With HSE06, we obtain for an N dangling bond (backed by two Si) near the interface of Si3N4 on GaN(1-100) (a-Si3N4 side of interface 1, d = 1.5 Å) (remark: one site in one model; shallow levels aren't counted) a stable charge with the Fermi level at the VBM of GaN of 1 e and a stable charge with the Fermi level at the CBM of GaN of -1 e.